First-principles data

1. clean tungsten (110) surface, reaction Mo(C6H6)2 → C12H11Mo* + H* (by C-H scission) at a full inhibitor layer of acetylacetone (enol) (bound by Hacac → C5H7O2* + ½ H2; 2.7 per nm²), less one molecule per cell,, 1.48 nm² periodic slab model: r2SCAN+rVV10 (remark: a spectator ligand has slipped on or left its metal; other bonds change too) Bader charge of the reacting W atom at the transition state 0.34 e, Bader charge of the reacting C atom at the transition state -0.34 e, Bader charge of the reacting H atom at the transition state -0.12 e